Computed values

CCSD(T)//PBE0-D3(BJ) run on the gas-phase reaction [Cd(OMe)2]2 → 2 Cd(OMe)2 (remark: not checked against measurements) finished: dissociation enthalpy at 298 K = 154.5 kJ mol⁻¹
ωB97M(2)//PBE0-D3(BJ) run on the gas-phase reaction TiCp(OMe)3 + H2O → Ti(OH)(OMe)3 + CpH (remark: not checked against measurements; the barrier from the reactants' complex may be much higher) finished: enthalpy of activation at 298 K (one step, relative to separated reactants) = 88.3 kJ mol⁻¹
ωB97X-D3(BJ) run on homogeneous gas reaction in which Pt(CH3)2(CO) oxidatively adds Si2H6 to afford Pt(SiH3)2(CH3)2(CO) finished: activation entropy ΔS‡ at 298 K and 1 bar for the singlet pathway from isolated reactants = -175.9 J/(mol K), change in zero-point energy on going from the free reactants to the singlet transition state = 6.5 kJ mol⁻¹
a collision-limit estimate on CCSD(T)//PBE0-D3(BJ) with Lindemann falloff run on gas-phase reaction BH2N(C(CH3)(NCH3))(CH3) → BH2N(C(CH3)(N))(CH3) + CH3 (remark: not checked against measurements) finished: upper bound on the rate constant as log10(k/s⁻¹), 300 °C, 100 Pa N2 = -9.9
transition-state theory on r2SCAN+rVV10 run on bare Ru(0001) slab, MoCl5 adsorbed on a full inhibitor layer of pyridine (bound by pyridine → pyridine*; 2.5 per nm²), 1.57 nm² surface unit cell (remark: not checked against measurements; with estimated vibrations) finished: Arrhenius desorption activation energy of the intact molecule at 400 °C = 2.58 eV, log10(A_des / s⁻¹) for molecular desorption at 400 °C = 18.6, log10[k_des,mol (s⁻¹)] at 250 °C = -6.3, log10[k_des,mol (s⁻¹)] at 400 °C = -0.7, log10[k_des,mol (s⁻¹)] at 550 °C = 2.8
HSE06 run on GaAs, O interstitial, lowest-energy state along the hop path (remark: the same calculation in r2SCAN missed its lab check) finished: minimum principal component of the elastic dipole tensor for q = 0 (positive = expansive) = 2.6 eV, intermediate eigenvalue of the elastic dipole tensor in charge state 0 (positive for lattice expansion) = 2.8 eV, largest principal value of the elastic dipole tensor in charge state 0 (positive for lattice expansion) = 13.0 eV
ωB97M-V//r2SCAN+rVV10 run on hydroxylated bixbyite Y2O3(111), with 3.1 bridging OH per nm², reaction OH* + aniline → NHPh* + H2O (surface group's replacement), 1.94 nm² cell (remark: not checked against measurements; the product isn't quite the equation's) finished: overall reaction energy, from separated reactants to separated products = 0.72 eV, energy of reaction from isolated reactants to adsorbed products, before any product desorbs = -0.63 eV, desorption energy of the gaseous product = 1.35 eV
HSE06 run on HfZrO4 (Pc), N on O's site, an ordered alloy, in its lowest form at each charge (remark: its two charges lie on unlike sites or axes; not checked against measurements) finished: ε(+1/-1) − E_VBM at ΔV/V = -1.5% (hydrostatic) = 1.859 eV, ε(+1/-1) − E_VBM at ΔV/V = +1.5% (hydrostatic) = 1.905 eV, ε(+1/-1) − E_VBM at -2% biaxial (001) strain = 1.860 eV, ε(+1/-1) − E_VBM at +2% biaxial (001) strain = 1.919 eV, defect level E(+1/-1) − E_v, uniaxially stressed along [100] to -1% strain = 1.879 eV, defect level E(+1/-1) − E_v, uniaxially stressed along [100] to +1% strain = 1.880 eV
r2SCAN + Landauer transport run on interstitial fluorine in the asymmetric Σ75 52.2° grain boundary (3 -4 0)/(2 -11 10) of body-centred cubic molybdenum, site 67 of 129, sorted from most to least stable with an ML potential, 0.67 solute atoms nm⁻² (remark: this method missed its lab check on pure metals' clean boundaries) finished: solute-induced increase in specific grain boundary resistance = 0.072 fΩ m², RA = 1.02 fΩ m², average reflection probability R for electrons incident from the (3 -4 0) grain = 54.8 %, average reflection probability R for electrons incident from the (2 -11 10) grain = 54.1 %, Landauer conductance divided by cross-sectional area = 0.5360 ×10¹⁵ S/m²
PBEsol ΔSCF on r2SCAN+rVV10 geometries run on bare β-Si3N4(0001), surface N atom (bonded to 2 Si, and to Al of the adsorbate; 0.3 Å below the adsorbate-free surface's top heavy atom) beside intact adsorbed AlCl3, coverage 0.67 per nm² (remark: its lab check passed, but had no case like this; the surface is metastable, as it has a lower form; at best metastable, as a reacted form is lower) finished: N 1s binding energy (referenced to the vacuum level of the adsorbate-free surface, calibrated to one measured line) = 403.10 eV, nitrogen 1s core-electron binding energy shift (ΔCEBE) from the same level in the substrate = 0.28 eV
RPBE ΔSCF on r2SCAN+rVV10 geometries run on Ir(111) (clean surface), surface Ir atom (bonded to 9 Ir, and to C of the adsorbate; 0.2 Å above the adsorbate-free surface's top heavy atom) beside reacted HCHO (split into CHO (on Ir) and H (on Ir)), θ = 0.98 nm⁻² (remark: other products may be lower) finished: Ir 4f7/2 binding energy (referenced to the Fermi level, calibrated to one measured line) = 60.67 eV, iridium 4f7/2 core-electron binding energy shift (ΔCEBE) from the same level in the substrate = -0.14 eV
r2SCAN-D4//PBE0-D3(BJ) run on gas-phase reaction Al(CH3)ClF → Al(CH3)Cl + F (remark: not checked against measurements) finished: enthalpy of reaction at 298 K = 642.6 kJ mol⁻¹
rev-vdW-DF2 run on BBB* → B2* + B* step on the Si-terminated IrSi(011) slab (axes b < a < c) (remark: this method missed its lab check; the saddle has no imaginary mode on a rigid slab) finished: reaction barrier measured from the adsorbed reactant = 0.68 eV
r2SCAN run on an O vacancy with added NH near the interface of amorphous SiO2 on amorphous InGaZnO4 (model 2), 0.5 Å into the amorphous InGaZnO4 from interface 1 (remark: one site in one model; a metastable level in HSE06; the glass itself may hold the carrier; the passivant doesn't stay bonded at the defect; includes a wider rearrangement of the stack; the same calculation in HSE06 missed its lab check) finished: thermodynamic charge-state transition energy (+3/+2) measured from the valence band top of amorphous InGaZnO4 = 0.07 eV
r2SCAN+rVV10 run on polar orthorhombic (Pca21) ZrO2 with Al on 6.25% of the cation sites, Ge on 3.12% of the cation sites and compensating vacancies on 1.56% of the O sites, stress-free, one quasi-random Zr29Al2GeO63 cell (remark: the polar phase is strongly distorted) finished: ECN of O = 3.1, average bond length of O = 2.103 Å
LAK ΔSCF on r2SCAN geometries run on amorphous In-Zn-O with In:Zn = 1:5, O atom (neighbours Zn at 2.02 Å (which has 5 O), Zn at 2.05 Å (5 O), In at 2.20 Å (6 O), In at 2.26 Å (5 O)), undefected host, quenched structure no. 2 (remark: not checked against measurements; a learned potential made the glass) finished: O 1s core-level binding energy shift relative to the O average in the defect-free film = -0.22 eV
r2SCAN + SOC run on orthorhombic PdGe, r2SCAN-relaxed structure, b < a < c finished: G/A (ballistic) across (001) = 0.400 ×10¹⁵ S/m², G/A (ballistic) across (100) = 0.521 ×10¹⁵ S/m², G/A (ballistic) across (010) = 0.478 ×10¹⁵ S/m², G/A (ballistic) across (110) = 0.515 ×10¹⁵ S/m², G/A (ballistic) across (101) = 0.504 ×10¹⁵ S/m², G/A (ballistic) across (011) = 0.475 ×10¹⁵ S/m²
DD-PBE0 on HSE06 geometries run on InGaZnO4 (P2/m), vacancy of In, Ga and Zn ordered in rows, charge -1, spin 1, on the In site with 6 O at a mean 2.19 Å, about C2h symmetry, nucleus: Zn with 5 O at 1.96 to 2.21 Å, 2.02 Å from the atom with the most spin, mean of 2 alike (remark: this charge is never the stable one; the isotropic part lacks core polarization) finished: isotropic hyperfine coupling constant of ⁶⁷Zn = -8.59 MHz, axial hyperfine parameter b(⁶⁷Zn) (where A∥ = a + 2b) = 0.96 MHz
DD-PBE0 on HSE06 geometries run on alpha-Al2O3 (R-3c, rhombohedral), P-on-Al substitution, charge +1, spin 1/2, about C3 symmetry, nucleus: Al with 6 O at 1.82 to 2.11 Å, 3.42 Å from the atom with the most spin, mean of 3 alike (remark: this charge is never the stable one) finished: ²⁷Al nuclear quadrupole coupling constant (NQCC) = 4.84 MHz, spin-up minus spin-down electron count in the atom's Voronoi cell = 0.003 electrons
ωB97X-D3(BJ) run on the gas-phase ligand exchange Ni(CH2CHCH2)2 + AlH3 → NiH(CH2CHCH2) + AlH2(CH2CHCH2) finished: reaction entropy change ΔS at 298 K and a pressure of 1 bar = 49.6 J/(mol K), ΣZPE(products) − ΣZPE(reactants) = 2.4 kJ mol⁻¹
r2SCAN molecular dynamics run on bare (111) face of Pt, one impact of a neutral 6.8 eV Xe atom, incident angle 45° (0° = normal), undeflected path 1.61 Å from one Pt and 1.20 Å from a second, both in the topmost layer, sample at 0 K (remark: not checked against measurements; one trajectory, not a mean) finished: no. of slab bonds still broken at the end = 0.00
DLPNO-CCSD(T)/CBS//B3LYP-D4 plus ωB97M-V/SMD solvation run on H3PO4 + GeH2(OH)(GeH3) → H2O + P(O)(OH)2(OGeH2GeH3) (in water), 1 molar in pure water, molecules treated as undissociated, explicit solvent omitted (remark: checked against only a few measurements) finished: Gibbs free energy of reaction at 25 °C = -15.8 kJ mol⁻¹
HSEsol run on diamond cubic Si (Fd-3m), Co on Si's site, in its lowest form at each charge finished: algebraically smallest eigenvalue of P_ij, the elastic dipole tensor, in the -1 charge state with E_F at the valence-band edge (positive if the crystal expands) = -7.5 eV, middle of the three eigenvalues of the elastic dipole P, charge state q = -1, Fermi level pinned at the VBM, P > 0 for expansion = 0.3 eV, largest eigenvalue of the defect force-dipole tensor at charge -1, with the Fermi level at the valence band edge (positive when the defect expands the lattice) = 0.3 eV
transition-state theory on optB88-vdW//r2SCAN+rVV10 run on bare W(110) slab, MoOF4 adsorbed on a full inhibitor layer of (dimethylamino)trimethylsilane (bound by SiMe3(NMe2) → SiC5H14N* + ½ H2; 2.0 per nm²), at a gas pressure of 10 Pa, in a 1.48 nm² simulation cell (remark: not checked against measurements; with estimated vibrations) finished: log10 of the equilibrium site occupancy (fraction of sites) by the intact molecule at 400 °C, neglecting reactions = -2.4